DFT results

At the r²SCAN+rVV10 level, AlCuTeS (space group Cc, #9) shows a gravimetric O2 uptake in the first step of 1.3 %. According to r²SCAN+rVV10, FeSbS (space group P2_1/c, #14) has a gravimetric O2 uptake in the first step of 2.5 %. At the r²SCAN+rVV10 level, Cd4TeSeS2 (space group I-4) shows a gravimetric O2 uptake in the first step of 17.8 %. According to r²SCAN+rVV10, AgSbS (space group Pnma) has a gravimetric O2 uptake in the first step of 3.1 %. According to r²SCAN+rVV10, ScAlTe3 (space group Ama2) has a gravimetric O2 uptake in the first step of 2.1 %. At the r²SCAN+rVV10 level, MgCdSeS (space group P3m1) shows a gravimetric O2 uptake in the first step of 6.5 %. According to r²SCAN+rVV10, BiYTe3 (space group R3m, #160) has a gravimetric O2 uptake in the first step of 1.4 %. At the r2SCAN level, Ag3AsSe4 (space group Pmn2_1, #31) shows a gravimetric O2 uptake in the first step of 1.1 %.